Calculated properties

trigonal HgAsP [P3m1, trigonal] by r2SCAN+rVV10 -> shear modulus 13.8 GPa, Young's modulus 36.0 GPa, Poisson ratio 0.30, density 6.80 g/cm³, hydrostatic bulk modulus 25.0 GPa, universal anisotropy index 15
orthorhombic NiSbTe [Pmn2₁, orthorhombic] by r2SCAN meta-GGA -> shear modulus 41.7 GPa, Young's modulus 108 GPa, Poisson ratio 0.29, density 7.74 g/cm³, hydrostatic bulk modulus 86.5 GPa, universal anisotropy index 0.22
Y2NiPt3Si4 [P-4m2] by r2SCAN meta-GGA -> shear modulus 55.3 GPa, Young's modulus 149 GPa, Poisson ratio 0.35, density 9.31 g/cm³, hydrostatic bulk modulus 162 GPa, universal anisotropy index 0.58
C10H11N3O3 [Cc] by r2SCAN+rVV10 -> shear modulus 7.6 GPa, Young's modulus 19.5 GPa, Poisson ratio 0.29, density 1.54 g/cm³, hydrostatic bulk modulus 12.8 GPa, universal anisotropy index 2.6
orthorhombic SrCa₂Ga [Cmcm, orthorhombic] by r2SCAN meta-GGA -> shear modulus 12.4 GPa, Young's modulus 31.4 GPa, Poisson ratio 0.27, density 2.78 g/cm³, hydrostatic bulk modulus 22.2 GPa, universal anisotropy index 3.2
Ti6PtTe2 [P-62m] by r2SCAN meta-GGA -> shear modulus 58.9 GPa, Young's modulus 154 GPa, Poisson ratio 0.31, density 7.53 g/cm³, hydrostatic bulk modulus 132 GPa, universal anisotropy index 0.05
La2Cu2Al3 [C2/m] by r2SCAN meta-GGA -> shear modulus 40.8 GPa, Young's modulus 104 GPa, Poisson ratio 0.27, density 5.56 g/cm³, hydrostatic bulk modulus 76.7 GPa, universal anisotropy index 0.45
tetragonal Ta₂NbMo₅ [I4/mmm, tetragonal] by r2SCAN meta-GGA -> shear modulus 99.2 GPa, Young's modulus 262 GPa, Poisson ratio 0.32, density 11.8 g/cm³, hydrostatic bulk modulus 246 GPa, universal anisotropy index 0.39
tetragonal Sc₂MgSi₂ [P4/mbm, tetragonal] by r2SCAN meta-GGA -> shear modulus 71.2 GPa, Young's modulus 169 GPa, Poisson ratio 0.19, density 3.04 g/cm³, hydrostatic bulk modulus 90.5 GPa, universal anisotropy index 0.36
monoclinic Pt₂Te₃S [C2/m, monoclinic] by r2SCAN+rVV10 -> shear modulus 17.4 GPa, Young's modulus 43.6 GPa, Poisson ratio 0.25, density 8.55 g/cm³, hydrostatic bulk modulus 14.8 GPa, universal anisotropy index 7.2
ScZr3Pd4 [I4/mmm] by r2SCAN meta-GGA -> shear modulus 28.3 GPa, Young's modulus 79.3 GPa, Poisson ratio 0.40, density 8.38 g/cm³, hydrostatic bulk modulus 137 GPa, universal anisotropy index 0.60
monoclinic MnCrTe₄ [P2/m, monoclinic] by r2SCAN+rVV10 -> shear modulus 14.3 GPa, Young's modulus 38.1 GPa, Poisson ratio 0.33, density 6.50 g/cm³, hydrostatic bulk modulus 35.4 GPa, universal anisotropy index 2.1